Calculated properties

Compound	Space group	Case	Functional	Remark	Result
high-pressure clinoenstatite (magnesium metasilicate)	-	point defect Nb$_\text{Si}$, 1 out of 8	r2SCAN+rVV10	-	net spin magnetization integrated over the cell 1 Bohr magnetons; largest on-site spin moment 0.450 Bohr magnetons
intermetallic Pd$_{2}$CuIn	No. 139	(100)-oriented surface, slab thickness = 10.1 Å	r²SCAN	doubtful	N(E) within ~0.2 eV of E$_{F}$ 0.360 states/eV per atom
Ru2NiCu	P4/mmm	-	HSE12s	-	N(E) within ~0.4 eV of E$_{F}$ 0.757 states/eV per atom
intermetallic Ti$_{2}$WRu	No. 123	-	r2SCAN+SOC	-	volume per atom 15.1 Å^3/atom
zinc metavanadate	No. 38	point defect Va$_\text{O}^{×}$ (2-fold site), relative to the pure elements, supercell of 36 atoms	r²SCAN	-	defect formation enthalpy ΔH$_{f}$ 4.56 eV
scandium oxide (Sc$_{3}$O)	No. 182	(11$\bar{2}$0)-oriented surface, slab thickness = 13.9 Å	HSE12s	-	work function φ 2.97 eV
TiSi$_{2}$C$_{3}$	No. 44	(100)-oriented surface, slab thickness = 9.4 Å	BLYP	doubtful: it includes the strain energy of another functional's geometry	surface energy σ 1.96 J m-2
VCoSi	R-3m	neutral Si-on-Co antisite (next to 2 Si and 6 V), 24-atom cell	r²SCAN	-	average outward movement of the atoms coordinating the defect site 0.011 angstrom; displacement d$_{max}$ of the most displaced host atom 0.094 angstrom
BaGeAs$_{2}$	No. 122	-	GGA-PBEsol	-	arithmetic mean of the Voigt and Reuss shear moduli 18.19 GPa; VRH-averaged elastic modulus E 47.86 GPa; C$_{11}$ 91.85 GPa; C$_{12}$ 48.24 GPa; C$_{13}$ 25.67 GPa; C$_{33}$ 44.84 GPa
platinum nickel silicide (PtNi$_{2}$Si$_{4}$)	No. 166	(11$\bar{2}$0)-oriented surface, slab thickness = 7.3 Å	DFT-LDA	doubtful	N(E) within ~0.2 eV of E$_{F}$ 0.422 states/eV per atom
PbTe3	P4/nmm	Se substituting for Te (next to 6 Te), 1 in 24	mBEEF	doubtful: it includes the strain energy of another functional's geometry	substitution energy E$_{sub}$ 0.27 eV
Ca$_{2}$AlGeAs	No. 11	(010)-oriented surface, slab thickness = 12.7 Å	HSE	-	E$_{vac}$ − E$_{VBM}$ 3.93 eV
intermetallic Mn$_{2}$Bi$_{3}$	-	(0001)-cut slab, approx. thickness 9 Å, Ti instead of the outermost Mn	GGA-PBEsol	doubtful: the pseudopotential, basis or grid may have caused an error	net magnetization 0.46 Bohr magnetons per atom
YZn12	C2/m	-	r²SCAN	-	a-axis length 10.12 angstrom; b 8.764 angstrom; c 5.120 angstrom
Ti2Ag5	I4/mmm	(110) surface, 8.2 Å film	GGA-PBEsol	-	work function φ 4.17 eV
intermetallic InSn	No. 141	-	BEEF-vdW	doubtful	N(E) within ~0.2 eV of E$_{F}$ 0.483 states/eV per atom
delta-FeAl$_{3}$Si$_{2}$	No. 60	point defect Zn$_\text{Fe}$, 25% Zn-doped	N12	-	N(E) within ~0.4 eV of E$_{F}$ 0.310 states/eV per atom
intermetallic MoNi$_{2}$Zn	No. 123	-	r²SCAN	-	volume per atom 12.2 Å^3/atom
strontium tin telluride (SrSn$_{2}$Te$_{3}$)	No. 26	(110)-oriented surface, slab thickness = 12.1 Å	r2SCAN+rVV10	-	calculated minimum direct band gap 1.269 eV
cesium titanium selenide (CsTiSe$_{2}$)	No. 15	-	PBEsol+DMFT	-	maximum PM-phase persistent d-shell moment 0.719 Bohr magnetons; max. instantaneous d moment 1.578 Bohr magnetons
intermetallic V$_{2}$Pd	No. 227	point defect Va$_\text{V}^{×}$, Pd-rich environment, 24 atoms per supercell	GGA-PBEsol	-	defect formation enthalpy ΔH$_{f}$ 0.60 eV
lanthanum nickel oxide (LaNiO$_{3}$)	No. 74	point defect Li$_\text{i}^{×}$, supercell size: 40 atoms	r²SCAN	-	N(E) within ~0.4 eV of E$_{F}$ 0.116 states/eV per atom; spin polarization P close to the Fermi level 94.68 %; net spin magnetization integrated over the cell 9 Bohr magnetons; largest on-site spin moment 1.156 Bohr magnetons
Ba2Bi5As	Cm	-	HSE	doubtful: it includes the strain energy of another functional's geometry	formation energy from the elements -0.55 eV/atom
In$_{3}$GaTe$_{2}$Se$_{2}$	No. 6	-	rVV10	-	formation energy from the elements -0.37 eV/atom
intermetallic LaAg$_{2}$Zn	No. 166	(11$\bar{2}$0)-oriented surface, slab thickness = 11.4 Å	EV93	-	N(E) within ~0.2 eV of E$_{F}$ 0.846 states/eV per atom
Pb$_{5}$SSe$_{3}$Te	No. 8	-	optB88-vdW	doubtful: the cells may differ in a second way, such as a distortion that only some of them made, so their differences needn't come from the stated change	calculated largest energy gap near the Fermi level 0.562 eV; calculated gap between the highest occupied and lowest unoccupied levels 0.562 eV
calcium titanium oxide (Ca$_{2}$Ti$_{3}$O$_{8}$)	No. 12	(110)-oriented surface, slab thickness = 10.4 Å	SevenNet-l3i5+D3(BJ) (machine-learned potential)	-	surface energy σ 1.11 J m-2
Sc$_{3}$Ir$_{3}$Ge$_{2}$Si	No. 157	point defect Sc$_\text{Ir}^{×}$, supercell size: 27 atoms	r²SCAN	-	N(E) within ~0.4 eV of E$_{F}$ 0.268 states/eV per atom
hafnium cobalt silicide (HfCoSi$_{2}$)	No. 63	-	GGA-PBEsol	without LO-TO splitting	highest optical phonon frequency at Γ 523 cm^-1
uranium platinum germanide (UPtGe)	No. 44	-	GGA-PBEsol	-	N(E) within ~0.2 eV of E$_{F}$ 1.977 states/eV per atom; spin polarization P close to the Fermi level 66.13 %; largest on-site spin moment 1.682 Bohr magnetons
sodium thallium bismuth iodide (Na$_{2}$TlBiI$_{6}$)	No. 146	point defect H$_\text{i}^{×}$, supercell size: 30 atoms	DD-r2SCANH	doubtful	calculated largest energy gap near the Fermi level 2.186 eV
Ta2PdC	R-3m	neutral N interstitial, 28-atom cell, from the pure elements	r²SCAN	-	defect formation enthalpy ΔH$_{f}$ -0.20 eV